Formula	Symmetry	System	Method	Remark	Result
monoclinic HfO2	P21/c	N on O's site, on the O site with 3 Hf neighbours at a mean 2.08 Å, net spin 1 μB at charge +4 and 0 μB at charge +3, in a metastable form at charge +3	DD-r²SCAN	it has rearranged away from the named sites; one charge is never the lowest (negative U); the host also self-traps holes; such barriers missed their lab check, and real ones can be far lower	height of the crossing point above the initial-state minimum in the configuration coordinate diagram, hole capture at q = +3 0.01 eV; Marcus activation energy for hole capture by the defect in charge state +3 0.01 eV
an isolated pair of neutral Sc and Pb atoms	-	lowest electronic state found, spin-unrestricted	scalar-relativistic r²SCAN	-	⟨S²⟩(R = 1.3 Å) 0.76; ⟨S²⟩(R = 1.4 Å) 0.76; ⟨S²⟩(R = 1.5 Å) 0.75; ⟨S²⟩(R = 1.6 Å) 0.75; ⟨S²⟩(R = 1.8 Å) 0.76; ⟨S²⟩(R = 2 Å) 0.78
cubic gallium monophosphide	-	N<sub>P</sub>-H<sub>i</sub> complex, charge-state-specific ground-state geometry	HSE06 hybrid DFT	not checked against measurements	ε(+/0) − E<sub>v</sub> 1.34 eV; pressure derivative of the (+1/0) level position above the valence-band maximum -11 meV/GPa; pressure coefficient of the depth of the (+1/0) charge transition level below the conduction band edge -8 meV/GPa
reaction Pt(CH3)2(cod)(g) + SiCl4(g) → PtSi(s) + 2 CH2CHCCH(g) + 2 CH3(g) + 4 HCl(g)	-	cod: 1,5-cyclooctadiene	rev-vdW-DF2	this method missed its lab check, putting depositions too far uphill	E<sub>elec</sub>(products) − E<sub>elec</sub>(reactants) 10.46 eV; Gibbs free energy of reaction at 200 °C and 1 bar partial pressure of each gas 4.74 eV; Gibbs free energy of reaction at 300 °C and 1 bar partial pressure of each gas 3.72 eV; Gibbs free energy of reaction at 400 °C and 1 bar partial pressure of each gas 2.71 eV
the aqueous cleavage of the Ge-Ge bond of GeH2F-GeH3 (a cluster model of germanium) by OH⁻	-	3 further explicit waters, etchant at 1 mol/L, associative path	r²SCAN-D4/SMD//B3LYP-D4	this method missed its lab check; ωB97M-V's barriers for Ge and SiGe are far above those from measured etch rates	activation free energy at 25 °C (largest rise from the reactants or any earlier minimum) 70.8 kJ mol⁻¹; lg(k/s⁻¹) per bond from Eyring theory at 25 °C and c(etchant) = 1 mol/L 0.4
BF<sub>3</sub> adsorption on TiN(111) carrying a complete O overlayer in the positions of the next N plane	-	molecular adsorbate, areal density 1.08 nm⁻²	r²SCAN+rVV10	an idealized termination	deformation energy of the surface 0.01 eV; adsorbate contribution to the deformation energy 0.03 eV; adsorbate-surface interaction energy relative to the deformed fragments -0.40 eV; E<sub>ads</sub>,nl (nonlocal dispersion part of the adsorption energy) -0.19 eV; ΔZPE of adsorption 0.02 eV; highest adsorbate harmonic frequency 1429 cm^-1
non-crystalline In<sub>2</sub>O<sub>3</sub>	-	O atom (bonded to 3 In; 2.99 Å from the defect) at interstitial H (charge -1; as a hydroxyl; nearest metals In at 2.6 Å, In at 2.7 Å, In at 2.7 Å, In at 3.2 Å and In at 3.2 Å)	r2SCAN meta-GGA	such values missed their lab check; a learned potential made the glass; it may ionize in a larger cell; metals trap two of the electrons, and in HSE06 such forms are almost never as stable as charge +1; includes a lasting rearrangement of the glass	C_Q(¹⁷O) 3.47 MHz; η (EFG) 0.29
HfO<sub>2</sub> in the tetragonal P42/nmc structure with Nb replacing 6.25% of the cations and N replacing 3.12% of the anions	-	no applied stress, one SQS realization with cell contents Hf<sub>30</sub>Nb<sub>2</sub>O<sub>62</sub>N<sub>2</sub>	r²SCAN+rVV10	not checked against measurements	shortest axis of the pseudocubic unit cell 5.049 Å; length of the middle pseudocubic axis 5.053 Å; longest pseudocubic lattice constant 5.189 Å
tetragonal dititanium nitride	#136	point defect Si<sub>N</sub>, Δμ<sub>i</sub> ≤ 0 and vacancy E<sub>f</sub> ≥ 0 as the only bounds on the rich limits, no limits from other compounds	PBEsol on r²SCAN geometries	not checked against measurements	defect formation energy of dissolved Si, Ti-rich chemical potentials, bulk Si reference 1.18 eV; defect formation energy of dissolved Si, N-rich chemical potentials, bulk Si reference 5.59 eV
ligand substitution in aqueous medium ([TaO(OH)<sub>3</sub>(H<sub>2</sub>O)<sub>2</sub>] + H⁺ + H<sub>2</sub>NSO<sub>3</sub>⁻ ⇄ [Ta(H<sub>2</sub>NSO<sub>3</sub>)(OH)<sub>4</sub>(H<sub>2</sub>O)] + H<sub>2</sub>O)	-	ligand, in any protonation state: sulfamate	LC-ωPBE-D3(BJ)/SMD//B3LYP-D4 with no outer waters and a literature proton hydration energy	not checked against measurements, and ωB97M-V/SMD's mean absolute error on binding constants is 8.1 log units	decadic logarithm of K<sub>eq</sub> at 25 °C 5.7
cassiterite (tin(IV) oxide)	-	point defect H<sub>i</sub>, charge +1, atom: O with 1 H at 0.99 Å and 3 Sn at 2.19 to 2.21 Å, 1.0 Å from the defect	PBEsol ΔSCF on r²SCAN geometries	such values missed their lab check	O 1s BE shift vs. pristine crystal 2.39 eV
polar Pca2₁ phase of Hf<sub>0.5</sub>Zr<sub>0.5</sub>O<sub>2</sub> with 3.12 cat.% Mg and compensating vacancies on 1.56% of O sites	-	film orientation (001), -3% biaxial strain, Zr<sub>16</sub>Hf<sub>15</sub>MgO<sub>63</sub> simulation cell, one quasi-random structure	DFT-LDA	not checked against measurements	calculated band gap (counting any defect levels) 3.68 eV
O vacancy near the interface of SiO<sub>2</sub> on Si-strained Si<sub>0.5</sub>Ge<sub>0.5</sub>(001)	-	within a-SiO<sub>2</sub>, 0.7 Å beyond interface 2, first shell of 2 Si	TASK	one site in one model; one charge is only metastable; includes a wider rearrangement of the stack; the carrier is trapped on other atoms nearby; the same calculation in HSE06 missed its lab check	(0/-1) charge transition level above the VBM of Si<sub>0.5</sub>Ge<sub>0.5</sub> 2.41 eV
nitrogen on oxygen's site with extra fluorine near the interface of amorphous SiO<sub>2</sub> on amorphous InGaZnO<sub>4</sub>, model 2	-	6.4 Å from interface 1 on the amorphous InGaZnO<sub>4</sub> side	r2SCAN meta-GGA	one site in one model; shallow levels aren't counted; a nearby site is lower; a lower state of another sort isn't counted; includes a wider rearrangement of the stack; its depth differs with its charge	equilibrium charge state for E<sub>F</sub> = E<sub>VBM</sub> of a-InGaZnO<sub>4</sub> 4 e; thermodynamically stable charge state for E<sub>F</sub> at the a-InGaZnO<sub>4</sub> CBM -2 e
wurtzite AlN co-doped with Mg (8.33% of cation sites) and Si (8.33% of cation sites)	-	single-domain (0001) epitaxial film, +2% biaxial strain, alloy modeled by one Al<sub>40</sub>Mg<sub>4</sub>Si<sub>4</sub>N<sub>48</sub> SQS	DFT-LDA	not checked against measurements	stress-form piezoelectric constant (e33) 2.08 C/m2; stress-form piezoelectric constant (e31) -0.55 C/m2; stress-form piezoelectric constant (e15) -0.23 C/m2; e31,f -1.34 C/m2
zinc-blende gallium monoarsenide	#216	point defect Cr<sub>Ga</sub>	HSE06 hybrid DFT	a charge may not be stable; this method missed its lab check	maximum stable charge state, q<sub>max</sub> 1 e
aqueous-phase scission of the Si-C linkage by H<sub>3</sub>PO<sub>4</sub> in the SiF<sub>3</sub>-CH<sub>3</sub> cluster representing a low-κ SiCOH dielectric	-	microsolvated by 3 extra waters, 1 mol/L etchant, associative route	r²SCAN-D4/SMD//B3LYP-D4	this method missed its lab check	activation free energy at 25 °C (largest rise from the reactants or any earlier minimum) 140.4 kJ mol⁻¹; lg(k/s⁻¹) per bond from Eyring theory at 25 °C and c(etchant) = 1 mol/L -11.8
adsorbed W(CH<sub>3</sub>NCH<sub>2</sub>) on Si-terminated tetragonal WSi<sub>2</sub>(112)	-	-	RPBE//rev-vdW-DF2	the same calculation in rev-vdW-DF2 missed its lab check	formation energy (reference phases: W(s), CH<sub>4</sub>(g), NH<sub>3</sub>(g), H<sub>2</sub>(g)) 2.52 eV
gaseous SeO2Cl2	-	name: dichlorodioxoselenium	ωB97M-V//ωB97X-D3(BJ)	-	oxygen 2p content of the orbital vacated by vertical electron removal 92 %; chlorine 3p content of the orbital vacated by vertical electron removal 7 %; rms radius of the hole orbital for vertical ionization 1.7 Å
beta-Ga2O3	C2/m	interstitial N, charge +1, spin 1, about Cs symmetry, nucleus: Ga with 4 O at 1.83 to 1.86 Å, 3.08 Å from the atom with the most spin	DD-PBE0 on HSE06 geometries	-	Voronoi spin population of the atom 0.001 electrons
InGaZnO<sub>4</sub> in a low-density amorphous state at 5.53 g/cm³	-	O atom (bonded to 1 In, 2 Ga and 1 Zn; 3.71 Å from the defect) at interstitial H (charge -1; as a hydroxyl; nearest metals In at 2.6 Å, In at 2.7 Å, In at 2.9 Å, Ga at 3.1 Å and In at 3.3 Å)	LAK on r²SCAN geometries	such values missed their lab check; a learned potential made the glass; metals trap two of the electrons, and in HSE06 such forms are almost never as stable as charge +1	C_Q(¹⁷O) -2.87 MHz
fcc Cu(111) / 1 atomic plane of hcp Ru(0001) / fcc Cu(111) junction	-	bottom/middle/top, surface cell ratio 13:12:13, ε<sub>max</sub> = 1.8%, in-plane rotation of close-packed rows between adjacent crystals 16° (lower interface), 16° (upper interface), leads co-oriented	PBEsol + Landauer transport	the same calculation in r2SCAN missed its lab check on sharp joins of pure metals; an idealized interface; a layer is distorted or partly rebuilt; its magnetic state is unsure; a lower structure may exist	specific resistance 0.447 fΩ m²; average electron reflection coefficient 33.2 %; area-normalized Landauer conductance 0.7423 ×10¹⁵ S/m²
cubic ruthenium monoaluminide	#221	unsupported 0.75-nm-thick nanosheet with (100) faces, made, ordered array of 5.6 fluorine adatoms per nm² on the upper face of 5 atomic layers ending in aluminum on both sides	r2SCAN meta-GGA	this method missed its lab check on elements' work functions	(Φ<sub>top</sub> + Φ<sub>bottom</sub>)/2 4.77 eV
single interstitial Ga atom in a-Si<sub>2</sub>N<sub>2</sub>O	-	in charge state +2, E<sub>F</sub> = (E<sub>VBM</sub> + E<sub>CBM</sub>)/2, averaged over the most favourable site per cell	DD-PBE0 on r²SCAN geometries	not checked against measurements; a learned potential made the glass; the guest binds to a flaw of the glass in some cells; the glass settled further in some cells	E<sub>sol</sub> (ref. free Ga atom) 0.56 eV